Simulation summary

According to DD-PBE0 on HSE06 geometries, Ag on the In site (Ag_In) in bixbyite In₂O₃ (Ia3̄, No. 206) (charge +1, spin 1/2, on the In site with 6 O at a mean 2.18 Å, about Ci symmetry, nucleus: In with 6 O at 2.11 to 2.22 Å, 3.84 Å from the atom with the most spin, mean of 2 alike) has an e²Qq/h of ¹¹⁵In of -134 MHz and a site spin magnetisation (Voronoi-cell integration) of 0.000 electrons.